Q: What does DFT-r2SCAN give for an O atom (bonded to 2 In and 1 Zn at 1.85 to 2.10 Å) in low-density a-InGaZnO4 model with ρ = 5.24 g·cm⁻³ (sample 3, generated by quenching, no defect introduced) (remark: such values missed their lab check; a learned potential made the glass)?
A: The ¹⁷O quadrupolar coupling constant C_Q is 4.84 MHz and the EFG asymmetry parameter η is 0.44.

Task: estimate the HSE06 on r2SCAN geometries result for an O atom (bonded to 2 In and 1 Ga; 3.03 Å from the defect) at interstitial H (charge -1; as H on metal; nearest metals In at 1.9 Å, In at 2.0 Å, Ga at 2.8 Å, Ga at 3.0 Å and In at 3.1 Å) in amorphous 10:1:1 indium-gallium-zinc oxide (remark: such values missed their lab check; a learned potential made the glass; usually not the lowest form at this charge).
Answer: ¹⁷O quadrupolar coupling constant C_Q 2.63 MHz

Q: What does r2SCAN with semicore states give for an O atom (bonded to 1 Ga and 3 Zn at 1.83 to 2.19 Å) in amorphous In-Ga-Zn oxide (In:Ga:Zn = 2:1:3) (defect-free, quenched sample 1) (remark: such values missed their lab check; a learned potential made the glass)?
A: The ¹⁷O quadrupolar coupling constant C_Q is -4.48 MHz.

Task: estimate the DFT-r2SCAN result for an O atom (bonded to 2 In and 1 Ga; to 3 In and 1 Ga without the defect; 3.20 Å from the defect) at interstitial H (charge -1; as a hydroxyl; nearest metals Ga at 2.5 Å, Ga at 2.6 Å, In at 2.8 Å, Ga at 3.1 Å and Ga at 3.1 Å) in amorphous 2:1:1 indium-gallium-zinc oxide (remark: such values missed their lab check; a learned potential made the glass; it may ionize in a larger cell; metals trap two of the electrons, and in HSE06 such forms are almost never as stable as charge +1; includes a lasting rearrangement of the glass).
Answer: ¹⁷O quadrupolar coupling constant C_Q 3.46 MHz and EFG asymmetry parameter η 0.86

Q: What does LAK on r2SCAN geometries give for an O atom (bonded to 4 Zn; 3.92 Å from the defect) at interstitial H (charge -1; as a hydroxyl; nearest metals Zn at 2.5 Å, In at 2.6 Å, Zn at 2.6 Å, Zn at 2.9 Å and Zn at 3.0 Å) in amorphous 1:1:2 indium-gallium-zinc oxide (remark: such values missed their lab check; a learned potential made the glass; it may ionize in a larger cell; metals trap two of the electrons, and in HSE06 such forms are almost never as stable as charge +1; includes a lasting rearrangement of the glass)?
A: The ¹⁷O quadrupolar coupling constant C_Q is 2.23 MHz.

Task: estimate the DFT-r2SCAN result for an O atom (neighbours In at 2.15 Å (which has 5 O), In at 2.16 Å (6 O), In at 2.31 Å (6 O), In at 2.37 Å (5 O); 2.53 Å from the defect) at interstitial H (charge -1; as H on metal; nearest metals In at 1.9 Å, In at 2.0 Å, In at 2.9 Å, In at 3.0 Å and In at 3.2 Å) in In2O3 (amorphous) (remark: such values missed their lab check; a learned potential made the glass; usually not the lowest form at this charge).
Answer: ¹⁷O quadrupolar coupling constant C_Q 3.13 MHz and EFG asymmetry parameter η 0.26

Q: What does HSE06 on r2SCAN geometries give for an O atom (bonded to 2 In, 1 Ga and 1 Zn at 1.98 to 2.29 Å) in amorphous In-Ga-Zn oxide (In:Ga:Zn = 5:1:3) (defect-free, quenched sample 3) (remark: such values missed their lab check; a learned potential made the glass)?
A: The ¹⁷O quadrupolar coupling constant C_Q is 2.73 MHz.

Q: What does r2SCAN with semicore states give for an O atom (bonded to 1 Ga and 2 Zn at 1.81 to 1.96 Å) in amorphous 1:3:6 indium-gallium-zinc oxide (sample 4, generated by quenching, no defect introduced) (remark: such values missed their lab check; a learned potential made the glass)?
A: The ¹⁷O quadrupolar coupling constant C_Q is 4.78 MHz.

Task: estimate the HSE06 on r2SCAN geometries result for an O atom (bonded to 1 Ga and 3 Zn; 3.37 Å from the defect) at interstitial H (charge -1; as a hydroxyl; nearest metals Ga at 2.4 Å, Zn at 2.6 Å, In at 2.9 Å, Zn at 3.0 Å and Zn at 3.0 Å) in amorphous 1:3:2 indium-gallium-zinc oxide (remark: such values missed their lab check; a learned potential made the glass; metals trap two of the electrons, and in HSE06 such forms are almost never as stable as charge +1; includes a lasting rearrangement of the glass; the sign means little, as η is near 1).
Answer: ¹⁷O quadrupolar coupling constant C_Q -3.67 MHz